Calculated properties

Calculations on a (100)-oriented surface of Ta2WB2 in P4/mbm (film thickness 12.1 Å) with HSE06 yield a theoretical band gap of 0.0 eV.
With HSE06, we obtain for Ba2Ag2HfS5 in P-1 a theoretical band gap of 1.1 eV.
Calculations on a (100)-oriented surface of Ba2MgF6 in I4/mmm (film thickness 6.0 Å) with HSE12s+SOC yield a theoretical band gap of 8.2 eV.
With HSE06, we obtain for a (010)-oriented surface of LaYPd2In4 in Amm2 (film thickness 9.1 Å) a theoretical band gap of 0.0 eV.
With HISS+SOC, we obtain for a slab model of the (010) surface of Ni2GaP (approximately 8 Å thick, indexed in the ordered unit cell, with As on the outermost P sites) a theoretical band gap of 0.0 eV.
With PBEsol, we obtain for a (110)-oriented surface of Sc3In2Te6 in C2/m (film thickness 17.8 Å) a theoretical band gap of 0.0 eV.
Calculations on a (100)-oriented surface of NbPd4 in I4/m (film thickness 12.5 Å) with PBEsol yield a theoretical band gap of 0.0 eV.
Calculations on CuAgAl12 in C2/m with r2SCAN yield a theoretical band gap of 0.0 eV.
With HSE12, we obtain for a (11-20)-oriented surface of RuO3 in P6322 (film thickness 11.8 Å) a theoretical band gap of 0.0 eV.
With HISS, we obtain for the (10-10) surface of SnAs in P63/mmc (6.9 Å film) a theoretical band gap of 0.0 eV.
With optB88-vdW, we obtain for Ca6AuAg in I4/mmm a theoretical band gap of 0.0 eV.
Calculations on a (001)-oriented surface of BaNCOI in Pnma (film thickness 11.8 Å) with PBEsol yield a theoretical band gap of 4.1 eV.